When Ni7Li3Cu2 in Pmm2 is calculated with r2SCAN, the density of states within about 0.4 eV of the Fermi energy is 0.772 states/eV per atom, the spin polarization near EF is -54.59 %, the largest atomic spin magnetic moment is 0.590 μB and the Ni7Cu5–Ni7Li5 mixing energy (Pmm2 endmembers as reference) is -22.00 meV atom⁻¹.
We ran GAM on AgAuCuIn4 in P1, triclinic and found that its density of states within about 0.4 eV of the Fermi energy is 0.371 states/eV per atom.